Within r2SCAN+rVV10, ThNa$_2$As$_2$ (P$\bar{3}$m1) is found to have a magnetization M of 0.00 μ_B/atom.

Within r²SCAN, BiLuCl$_6$ (C2) is found to have a magnetization M of 0.00 μ_B/atom.

Within r²SCAN, MnZnS$_2$ (I$\bar{4}$2d) is found to have a magnetization M of 0.00 μ_B/atom.

Within r²SCAN, Ta2NbC2N (P63/mmc) is found to have a magnetization M of 0.00 μ_B/atom.